Computed values

Within transition-state theory on r2SCAN+rVV10, the reaction H2 → H* + H* on TiN(111), with a full layer of O in the places of the next N, and H on one O in three (0.93 nm² cell, gas at 10 Pa) (remark: this method missed its lab check on barriers; with estimated vibrations) is found to have a log10 of the prefactor of the reaction from the adsorbed state in s⁻¹ (250 °C) of 11.4 and a log10 of the rate constant of the reaction from the adsorbed state in s⁻¹ (250 °C) of -15.1.
Within transition-state theory on r2SCAN+rVV10, the reaction MoO2Br2 → MoO2Br2* (between the inhibitors) at a full inhibitor layer of bis(dimethylamino)dimethylsilane (bound by SiMe2(NMe2)2 → SiC6H17N2* + ½ H2; 2.0 per nm²) on clean molybdenum (110) surface (1.54 nm² cell, gas at 10 Pa) (remark: not checked against measurements; from a constrained structure, not a true saddle; the adsorbed precursor is ionized, so this holds only at about one per cell; the inhibitors move aside, over an unknown barrier; the top may be a constrained point on the way into the layer; with estimated vibrations) is found to have a log10 of the prefactor of the reaction from the adsorbed state in s⁻¹ (400 °C) of 12.4 and a log10 of the rate constant of the reaction from the adsorbed state in s⁻¹ (400 °C) of 11.1.
The reaction [C6H13S]* + Hf(NMe2)4 → NMe2* + [C6H13S]Hf(NMe2)3 (Hf(NMe2)4 = tetrakis(dimethylamido)hafnium) at a full inhibitor layer of hexanethiol (bound by HexSH → C6H13S* + ½ H2; 6.1 per nm²), less one molecule per cell, on clean copper (111) surface (1.48 nm² cell, gas at 10 Pa) was studied in transition-state theory on r2SCAN+rVV10 (remark: not checked against measurements; from a constrained structure, not a true saddle; with estimated vibrations), where its log10 of the prefactor of the reaction from the adsorbed state in s⁻¹ (250 °C) equals 9.9 and its log10 of the rate constant of the reaction from the adsorbed state in s⁻¹ (250 °C) equals -42.2.
Within transition-state theory on r2SCAN+rVV10, the reaction [C5H9O2]* + MoO2Cl2 → Cl* + [C5H9O2]MoO2Cl at a full inhibitor layer of pivalic acid (bound by tBuCOOH + OH* → C5H9O2* + H2O; 3.6 per nm²), less one molecule per cell, on a-Al2O3 with a surface OH coverage of 7.2 per nm² (1.11 nm² cell, gas at 10 Pa) (remark: not checked against measurements; from a constrained structure, not a true saddle; one patch of a glass that a learned potential made; the products lie above the transition state; the slab has a lower form; with estimated vibrations) is found to have a log10 of the prefactor of the reaction from the adsorbed state in s⁻¹ (400 °C) of 13.2 and a log10 of the rate constant of the reaction from the adsorbed state in s⁻¹ (400 °C) of -2.3.
Within transition-state theory on r2SCAN+rVV10, the reaction [C2H5S]* + Hf(NMe2)4 → NMe2* + [C2H5S]Hf(NMe2)3 (Hf(NMe2)4 = tetrakis(dimethylamido)hafnium) at a full inhibitor layer of ethanethiol (bound by EtSH → C2H5S* + ½ H2; 6.3 per nm²) on bare Ru(0001) (1.57 nm² cell, gas at 10 Pa) (remark: not checked against measurements; an inhibitor lifts off the surface, over an unknown barrier; from a constrained structure, not a true saddle; with estimated vibrations) is found to have a log10 of the prefactor of the reaction from the adsorbed state in s⁻¹ (250 °C) of 8.6 and a log10 of the rate constant of the reaction from the adsorbed state in s⁻¹ (250 °C) of -36.3.
The reaction N-H* + Ru(dmpd)2 → N-Ru(dmpd)* + Hdmpd (Ru(dmpd)2 = bis(2,4-dimethylpentadienyl)ruthenium) on β-Si3N4(0001) surface with OH and NH densities of 6.0 and 6.0 nm⁻², respectively (1.50 nm² cell, gas at 10 Pa) was studied in transition-state theory on r2SCAN+rVV10 (remark: this method missed its lab check on sticking probabilities; a higher saddle may lie on the way; the slab has a lower form; with estimated vibrations), where its log10 of the prefactor of the reaction from the adsorbed state in s⁻¹ (250 °C) equals 12.9 and its log10 of the rate constant of the reaction from the adsorbed state in s⁻¹ (250 °C) equals -9.4.
The reaction O-[C5H13O2Si]* + MoCl5 → O-MoCl4* + [C5H13O2Si]Cl at a full inhibitor layer of trimethoxy(propyl)silane (bound by Si(nPr)(OMe)3 + H* → SiC5H13O2* + CH4O; 2.0 per nm²) on a-TiO2 with a surface OH coverage of 4.1 per nm² (1.46 nm² cell, gas at 10 Pa) was studied in transition-state theory on r2SCAN+rVV10 (remark: not checked against measurements; an unconfirmed saddle; one patch of a glass that a learned potential made; with estimated vibrations), where its log10 of the prefactor of the reaction from the adsorbed state in s⁻¹ (400 °C) equals 11.2 and its log10 of the rate constant of the reaction from the adsorbed state in s⁻¹ (400 °C) equals 0.1.
Within transition-state theory on r2SCAN+rVV10, the reaction O-H* + SiH3(NSi2H6) → O-SiH2(NSi2H6)* + H2 on a-SiO2 with a surface OH coverage of 4.1 per nm² (1.45 nm² cell, gas at 10 Pa) (remark: this method missed its lab check on sticking probabilities; one patch of a glass that a learned potential made; the slab has a lower form; with estimated vibrations) is found to have a log10 of the prefactor of the reaction from the adsorbed state in s⁻¹ (250 °C) of 11.1 and a log10 of the rate constant of the reaction from the adsorbed state in s⁻¹ (250 °C) of -0.9.